First-principles data

Calculations on BiMnO3 (space group Pnma) with r²SCAN yield a unit cell dimension a of 5.631 Å, a b of 7.778 Å, a length of lattice vector c of 5.422 Å, a density ρ of 8.725 g/cm^3, an average nearest-neighbor distance ⟨d_NN⟩ of 2.065 Å and a shortest interatomic distance of 2.001 Å. As measured, BiMnO3 (perovskite) has a density of 8.43 g/cm³ (from unit-cell volume).
Calculations on Cs2TaBrCl3I2 (space group Fmm2) with HSE06 yield a V/N of 38.7 Å³ per atom.
With PBEsol, we obtain for neutral antisite niobium on the iron sublattice in NbFeCo4 intermetallic (space group F-43m) (supercell size: 24 atoms) a DOS near E_F (about ±0.4 eV) of 1.364 states/eV per atom, a spin polarisation in the vicinity of the Fermi level of -39.86 %, a total spin moment m_s of the cell of 18.37 μ_B and a maximum site-projected spin moment of 2.512 μ_B.
Calculations on a (110) film of TiMo2 (about 11 Å thick, with Nb for the outermost Ti) with HSE12s+SOC (remark: doubtful) yield a DOS near E_F (about ±0.2 eV) of 0.621 states/eV per atom.
With vdW-DF3-opt2, we obtain for copper on the silver site in AgGa2Se4 (silver gallium selenide) (space group P-42m) (1 of 4 replaced) a DOS near E_F (about ±0.4 eV) of 0.438 states/eV per atom.
With r²SCAN+SOC, we obtain for Ta3W (space group R-3m) a DOS near E_F (about ±0.4 eV) of 1.034 states/eV per atom.
Calculations on Se substituting for S (site 1 of 2) in Ba2CaB2S6 (space group C2/m) (1 in 18) with r²SCAN yield a substitution energy of 0.48 eV.
Calculations on a freestanding sheet of PdNb2Te6 (palladium niobium telluride) (space group C2/m) (thickness 1 layer) with r²SCAN+D3(BJ)-ATM yield an energy of cleavage of 0.34 J m⁻².
With r²SCAN, we obtain for the (11-20) face of ZnInF6 (zinc indium fluoride) (space group R-3) (10.5 Å thin film) an E_vac − E_F of 10.28 eV.
With r²SCAN, we obtain for neutral antisite cobalt on the gold sublattice in Sc5Co2Au intermetallic (space group Fmmm) (supercell size: 32 atoms) a DOS near E_F (about ±0.4 eV) of 0.923 states/eV per atom.
With PBEsol+D3(BJ), we obtain for the (100) face of AuSnBi2 intermetallic (space group Pmmn) (5.9 Å thin film) (remark: doubtful) a DOS near E_F (about ±0.2 eV) of 0.552 states/eV per atom.
With HSE06, we obtain for germanium on the arsenic site (site 3 of 6) in Al3As6B2Ga (space group P3m1) (1 of 24 replaced) a computed widest DOS gap near the Fermi level E_F of 0.663 eV and a computed HOMO-LUMO gap of 0.000 eV.
With HSE06, we obtain for the (001) face of MnPd4 intermetallic (space group I4/m) (5.9 Å thin film) (remark: not the ground state) a total magnetic moment per atom of 0.96 μB per atom.
Calculations on the (100) face of IrSSb (space group Pca21) (6.0 Å thin film) with HSE06 yield an average nearest-neighbor distance ⟨d_NN⟩ of 2.377 Å, a film thickness (nucleus to nucleus) of 4.521 Å and a shortest interatomic distance of 2.289 Å.
With LDA, we obtain for neutral antisite indium on the gallium sublattice (site 2 of 3) in In3Ga3AlSb7 (indium gallium aluminum antimonide) (space group Cm) (42 atoms per supercell, pure elements as reference) (remark: doubtful: it includes the strain energy of another functional's geometry) an E_f of -0.10 eV.
Calculations on thallium on the aluminum site in Ni4AlGe (nickel aluminum germanide) (space group Pmc21) (1 of 4 replaced) with PBEsol yield a DOS near E_F (about ±0.4 eV) of 0.554 states/eV per atom.